Mg₅CdS₆(010) in C2/m, 5.5 Å thick by DFT (PBEsol) => electron affinity (EA) 4.09 eV
InBP₂(112̄0) in P3m1, 9.0 Å thick by r2SCAN+SOC => electron affinity (EA) 4.16 eV
In₂Al₂AsSb₃(112̄0) in P3m1, 11.0 Å thick by hybrid DFT (HSE06) => electron affinity (EA) 3.71 eV
orthorhombic CaGeO₃ perovskite(001), 5.3 Å thick by hybrid DFT (HSE06) => electron affinity (EA) 2.06 eV
Sr₂TeBr₂ in R3̄m, 2D slab, 3 monolayers by TASK => electron affinity (EA) 1.76 eV
HoOF in R-3m, (10-11) surface, 9.7 Å film by DFT (PBEsol) => electron affinity (EA) 3.79 eV
ScSnO₂(112̄0) in R3̄m, 6.4 Å thick by DFT (PBEsol) => electron affinity (EA) 3.59 eV
HfZr₂TiS₈ in P2, 2D slab, 2 monolayers by HSE06+D3 => electron affinity (EA) 5.30 eV
ScInTe3 in Cmc21, sheet, 1 layer by HSE03 => electron affinity (EA) 4.45 eV
GeTe, 2D slab by DFT-LDA (remark: doubtful) => electron affinity (EA) 3.90 eV
RbLiBr₂(100) in Immm, 10.7 Å thick by r2SCAN+rVV10 => electron affinity (EA) 1.58 eV
InGaS₂(010) in P2₁/m, 11.0 Å thick by HISS => electron affinity (EA) 3.43 eV